| Compound | System | Method | Remark | Core-level Al 2p binding-energy shift (relative to the perfect crystal) [eV] |
|---|---|---|---|---|
| alpha-Al2O3 | Al_i defect, charge +3, atom: Al with 6 O at 1.85 Å and 2 Al at 2.31 Å, part of the defect | HSE06 ΔSCF on r2SCAN geometries | such values missed their lab check, which had only other elements | 1.38 |
| AlN | Vac_Al–Vac_N pair, charge 0, atom: Al with 4 N at 1.81 to 2.28 Å, 2.6 Å from the defect | PBEsol ΔSCF on r2SCAN geometries | such values missed their lab check, which had only other elements | 0.69 |